sodium copper gallium telluride (NaCu15Ga16Te32) in P-4, tetragonal by HSEsol → E_form -0.4 eV/atom
rubidium gallium germanide (RbGa6Ge) in P-3m1, trigonal by r²SCAN+rVV10 → E_form -0.1 eV/atom
strontium gallium oxide (SrGa4O7) in P63/m, hexagonal by r²SCAN → E_form -2.3 eV/atom
TlCu12In6Al5S24 in P1 by r²SCANh → E_form -0.8 eV/atom
zinc beryllium oxide (Zn2Be5O7) in C2, monoclinic by r²SCAN → E_form -2.5 eV/atom
MgCdGe2N4 in Pc, monoclinic by HSE06+D3 → E_form -0.4 eV/atom
Ba2SrO3 in Pnma by HSE → E_form -2.6 eV/atom
GaCl2F in Immm by r²SCAN → E_form -1.8 eV/atom